{"compound": "bare W(110) slab", "system": "reaction Mo(NMe2)4 → C8H23MoN4* + H* (by C-H scission; Mo(NMe2)4 = tetrakis(dimethylamido)molybdenum) at a full inhibitor layer of aniline (bound by aniline → C6H6N* + ½ H2; 2.7 per nm²), less one molecule per cell,, A = 1.48 nm² per cell", "method": "optB88-vdW//r²SCAN+rVV10", "remark": "not checked against measurements; an unconfirmed saddle", "transition-state energy relative to the separated reactants [eV]": -0.35, "shift of the transition-state energy by the inhibitor, inhibited less uninhibited surface, each at its best site [eV]": 3.30}
{"compound": "a-SiO2 slab with 4.1 surface OH per nm²", "system": "reaction O-[C3H9Si]* + Al(iBu)3 → O-Al(iBu)2* + [C3H9Si]iBu (Al(iBu)3 = triisobutylaluminium) at a full inhibitor layer of (dimethylamino)trimethylsilane (bound by SiMe3(NMe2) + H* → SiC3H9* + C2H7N; 2.8 per nm²), cell footprint 1.45 nm², gas pressure set to 10 Pa", "method": "transition-state theory on HSE06-D3(BJ)//r²SCAN+rVV10", "remark": "not checked against measurements; from a constrained structure, not a true saddle; one patch of a glass that a learned potential made; the slab has a lower form; with estimated vibrations", "log10 of the surface reaction rate constant relative to the adsorbed state, k in s⁻¹, T = 250 °C": -11.6}
{"compound": "amorphous MoO3 with 4.1 OH per nm² (a model of molybdenum's native oxide), carrying the product of O-H* + MoO2(acac)2 → O-MoO2(acac)* + Hacac", "system": "reaction MoO2(acac)* + H2 → MoHO(OH)(acac)*, cell footprint 1.46 nm², gas pressure set to 10 Pa", "method": "transition-state theory on ωB97M-V//r²SCAN+rVV10", "remark": "not checked against measurements; a structure isn't fully relaxed; one patch of a glass that a learned potential made; the precursor's own reaction is doubtful; the product can fall back, so it assumes a further step that takes 1 s; with estimated vibrations", "log10 of the site-normalized net reaction rate in s⁻¹ at 150 °C, with competing channels neglected": -18.9, "log10 of the site-normalized net reaction rate in s⁻¹ at 250 °C, with competing channels neglected": -15.6, "log10 of the site-normalized net reaction rate in s⁻¹ at 350 °C, with competing channels neglected": -14.7, "log10 of the site-normalized net reaction rate in s⁻¹ at 450 °C, with competing channels neglected": -14.1}
{"compound": "bare Cu(111) slab", "system": "reaction Ru(tmm)(CO)3 → Ru(tmm)(CO)2* + CO* (Ru(tmm)(CO)3 = tricarbonyl(trimethylenemethane)ruthenium) at a full inhibitor layer of diethyl sulfide (bound by Et2S → C4H9S* + ½ H2; 2.7 per nm²), cell footprint 1.48 nm², gas pressure set to 10 Pa", "method": "transition-state theory on rev-vdW-DF2//r²SCAN+rVV10", "remark": "not checked against measurements; the inhibitors move aside, over an unknown barrier; the top may be a constrained point on the way into the layer; with estimated vibrations", "Arrhenius activation energy at 250 °C, relative to the adsorbed state [eV]": 1.40, "log10 of the surface reaction rate constant relative to the adsorbed state, k in s⁻¹, T = 250 °C": -0.9, "log10 of the back-reaction rate constant in s⁻¹ at 250 °C": 8.7, "log10(forward TOF / s⁻¹) at 250 °C, without the back reaction": -12.3}
{"compound": "TiN(111) capped with a complete NH layer in place of the next N layer", "system": "reaction N-H* + MoOCl4 → N-MoOCl3* + HCl, cell footprint 0.93 nm², gas pressure set to 10 Pa", "method": "transition-state theory on rev-vdW-DF2//r²SCAN+rVV10", "remark": "not checked against measurements; the path was followed in a higher electronic state", "Arrhenius activation energy for product desorption into the gas phase at 250 °C [eV]": 0.34, "250 °C desorption rate constant of the gaseous product, as log10(k/s⁻¹)": 11.5}
{"compound": "amorphous HfO2 surface with 6.7 F atoms per nm²", "system": "reaction Ru(dmbd)(CO)3 → Ru(dmbd)(CO)2* + CO (Ru(dmbd)(CO)3 = tricarbonyl(2,3-dimethylbutadiene)ruthenium), A = 1.19 nm² per cell", "method": "r²SCAN+rVV10", "remark": "this method missed its lab check on barriers; one patch of a glass that a learned potential made; the slab has a lower form", "ΔE‡ (from the adsorbed state) [eV]": 1.30, "transition-state energy relative to the separated reactants [eV]": 0.09}
{"compound": "a-Si3N4 with 4.3 NH2/nm² and 4.3 NH/nm²", "system": "reaction N-H* + MoCl5 → N-MoCl4* + HCl at a full inhibitor layer of phenol (bound by phenol → C6H5O* + H*; 1.7 per nm²), less one molecule per cell,, A = 1.16 nm² per cell", "method": "r²SCAN+rVV10", "remark": "one patch of a glass that a learned potential made; the slab has a lower form", "d_TS(Mo–N), reacting atoms [angstrom]": 2.19, "d_TS(N–H), reacting atoms [angstrom]": 1.05, "d_TS(Mo–Cl), reacting atoms [angstrom]": 3.14, "d_TS(H–Cl), reacting atoms [angstrom]": 1.99}
{"compound": "Si(100)-(2×1):H with one H per dimer atom", "system": "reaction Si-H* + MoO2(acac)2 → Si-(MoO2(acac)2·H)* (MoO2(acac)2 = bis(acetylacetonato)dioxomolybdenum), cell footprint 2.36 nm², gas pressure set to 10 Pa", "method": "transition-state theory on rev-vdW-DF2//r²SCAN+rVV10", "remark": "this method missed its lab check on sticking probabilities; a spin crossing wasn't calculated; the path was followed in a higher electronic state", "Arrhenius activation energy at 250 °C, relative to the adsorbed state [eV]": 0.88, "log10 of the surface reaction rate constant relative to the adsorbed state, k in s⁻¹, T = 250 °C": 3.3, "log10 of the back-reaction rate constant in s⁻¹ at 250 °C": 0.2, "log10 of the probability of reaction per gas-surface collision at 250 °C": -8.6}
{"compound": "wz-CoO(0001) with 5.7 bridging OH nm⁻², as a model of the native oxide on cobalt", "system": "reaction C4H9S* → C4H8 + SH* at a full inhibitor layer of butanethiol (bound by BuSH + OH* → C4H9S* + H2O; 5.7 per nm²), A = 1.40 nm² per cell", "method": "transition-state theory on optB88-vdW//r²SCAN+rVV10", "remark": "r2SCAN+rVV10 missed its lab check on layers' densities and losses; a lower path may exist; a structure isn't fully relaxed; this method nearly closes the oxide's gap", "Arrhenius parameter E_a for the forward rate constant at 250 °C [eV]": 1.79, "250 °C rate constant in the forward direction, as log10(k/s⁻¹)": -3.5, "log10 of the back-reaction rate constant in s⁻¹ at 250 °C": 2.4}
{"compound": "bare Co(0001) slab", "system": "bis(cyclopentadienyl)cobalt adsorbed on a full inhibitor layer of butanethiol (bound by BuSH → C4H9S* + ½ H2; 6.1 per nm²), cell footprint 1.47 nm², gas pressure set to 10 Pa", "method": "transition-state theory on r²SCAN+rVV10", "remark": "not checked against measurements; with estimated vibrations", "log10 θ_eq of the intact molecule at 250 °C, neglecting reactions": -10.0}
{"compound": "bare Ru(0001) slab", "system": "reaction C3H7O* + H2 → iPrOH + H* at a full inhibitor layer of isopropanol (bound by iPrOH → C3H7O* + ½ H2; 3.8 per nm²), cell footprint 1.57 nm², gas pressure set to 10 Pa", "method": "transition-state theory on optB88-vdW//r²SCAN+rVV10", "remark": "r2SCAN+rVV10 missed its lab check on layers' densities and losses; a lower path may exist", "log10 of the back-reaction rate constant in s⁻¹ at 250 °C": 8.1, "log10 of the probability of reaction per gas-surface collision at 250 °C": -5.9}
{"compound": "native copper oxide modeled as Cu2O(100) with 5.6 bridging OH nm⁻²", "system": "reaction HfCl4 → HfCl3* + Cl* at a full inhibitor layer of 3-hexyne (bound by hexyne + H* → C6H11*; 2.8 per nm²), A = 1.43 nm² per cell", "method": "rev-vdW-DF2//r²SCAN+rVV10", "remark": "not checked against measurements; in the adsorbed product the ligand only bridges to the surface", "reaction energy from the separated reactants to the adsorbed products [eV]": -1.07}